compound	space group	case	functional	remark	result	experiment
CaCdGe (11-21)	P-62m, no. 189	-	DFT-r2SCAN	on the CaGe side of (11−21), next to Ca and Ge	barrier to splitting adsorbed H2 in r2SCAN 0.23 eV; barrier to splitting gaseous H2 in r2SCAN 0.115 eV; transition-state energy for splitting H2 in r2SCAN 0.12 eV	-
NiGa7Si8O28	P1, no. 1	-	PBE0	the magnetic order is undecided	magnetic moment 0.1 μB/atom	-
Ba2CrWO6 (100)	I4/mmm, no. 139	on: cation, u: W 6	r²SCAN+U with 6 eV on W	with the H2O split	adsorption energy of H2O on a metal or metalloid ion -2.27 eV	-
Ir2In3 (11-20)	P-3m1, no. 164	-	the study of adsorption in the RPA (on RPBE's orbitals and structures)	-	energy of CO on one atom less that at its best other site, in the RPA -0.49 eV	-
Ag3AsSe4	Pmn21	-	r²SCAN+rVV10	-	magnetic moment 0.0 μB/atom	-
AgHg2AlS4	I-42m, no. 121	-	DFT-HSE06	-	calculated band gap 1.6 eV	-
ScNi2In2	P-3m1	-	DFT-r2SCAN	-	shear modulus 54 GPa; Young's modulus 139 GPa	-
CaCu2Zn3	P6/mmm, no. 191	-	DFT-r2SCAN	-	elongation of the equilibrium shape 1.27; flatness of the equilibrium shape 1; share of the equilibrium shape on its main form of face 34 %; mean surface energy of the equilibrium shape 1.17 J/m²; formation energy of a 5 nm particle -0.092 eV per atom; sphericity of the equilibrium shape 0.96	-
MgRuO4	P2/c, no. 13	neutral missing oxygen atom	DFT-r2SCAN	-	change of the net moment by a vacancy 0.08 μB	-
Ho5Sb3	P63/mcm, no. 193	-	DFT-r2SCAN	-	share of the equilibrium shape on {0001} 1.4 %	-
Ti2CuGa	P4/mmm	(311) surface	DFT-PBEsol	-	work function 4.0 eV	-
SbC2N2H5F6	P21/c, no. 14	-	r²SCAN+rVV10	-	magnetic moment 0.0 μB/atom	-
ZrO2	P42/nmc	(102) surface	DFT-r2SCAN	-	surface energy 1.5 J/m2	ZrO2 (tetragonal, P42/nmc): mean surface energy = 0.9 J/m² (nanostructure, surface enthalpy, nanocrystalline samples, area from XRD crystallite size, oxide melt solution calorimetry)
Cu3TaTe4	I-42m, no. 121	-	r²SCAN+rVV10	-	density 6.89 g/cm³; energy above competing phases 222 meV/atom; cohesive energy 3.92 eV/atom	-
CuPdAsSe2	Cmc21, no. 36	-	DFT-r2SCAN	-	formation energy -0.3 eV/atom	-
LuTaN2	P63/mmc, no. 194	-	DFT-r2SCAN	-	formation energy -1.7 eV/atom	-
face-centered cubic Sr	-	-	r²SCAN+rVV10	the magnetic order is undecided	largest atomic moment 0.06 μB; magnetisation 0.04 T; size of the spin polarisation at Fermi level 3 %	-
apatite-type Ba5V3O12F	-	-	DD-RSH-CAM	-	calculated band gap by DD-RSH-CAM 7.89 eV	-
6H-SiC (20-23)	P63mc, no. 186	-	DFT-r2SCAN	may be polar	surface energy 3.6 J/m2	SiC (phase not stated): mean surface energy = 2.8 J/m² (ceramic)
Ba2Cu2ThTe5	C2/m, no. 12	-	DFT-HSE06	-	calculated band gap 0.7 eV	-
CaLaFeVO6	Pc	share: 10	HSE06 with 10% exact exchange	-	band gap by HSE06 with 10% exact exchange 0.00 eV	-
PbTi3O7	P21/m	(101) surface	r²SCAN+rVV10	-	surface energy 0.9 J/m2	-
perovskite CsCaF3	-	-	DFT-r2SCAN	-	volume 18 Å³/atom	-
V4Ga2CN	P-3m1, no. 164	-	DFT-r2SCAN	-	elongation of the equilibrium shape 1.39; flatness of the equilibrium shape 1; share of the equilibrium shape on its main form of face 52 %; mean surface energy of the equilibrium shape 2.11 J/m²; formation energy of a 5 nm particle -0.524 eV per atom; sphericity of the equilibrium shape 0.92	-